Computed values

Crystal, Symmetry, Case, Theory, Result
BaCa2V2O8, "R-3, No. 148", at 600 K, r2SCAN meta-GGA, intragrain lattice thermal conductivity along a for a grain size of 100 nm 1.3 W/m-K; b-axis lattice thermal conductivity of a single 100 nm grain 1.3 W/m-K; κL along c in a single 100 nm grain 1.5 W/m-K
wurtzite-stannite Cu2HgSiS4, -, -, r2SCAN meta-GGA, max. EO coefficient rij 3.33 pm/V; maximum electro-optic figure of merit n³r 82.3 pm/V; maximum n³r/ε with ε along the applied field 6.67 pm/V